Simulation summary

DFT-r2SCAN predicts that a Ta atom (bonded to 1 O at 2.02 Å and 5 N at 2.06 to 2.22 Å; bonded to the added O; 2.3 Å into the electrode from the electrode's outer plane) at interstitial O (3.4 Å into the electrode from the electrode's outer plane) in a stack of monoclinic HfO2(001) between TaN(001) electrodes (remark: one small model of the interface; the stack has a lower, rebuilt form; includes a wider rearrangement of the stack) has a Bader charge on Ta in the ground state of 2.27 e.